Simulation summary

Crystal	Space group	Method	Mean interband ε″ (800–2500 nm)
AgAuAl	Cmcm	r²SCAN	28
Sc5Re2C7	Cmmm	r²SCAN	18
orthorhombic Ni5Ga3Sn2	Cmcm	r²SCAN	30
hexagonal Y3HgCd3Ga2	P-62m	r²SCAN	27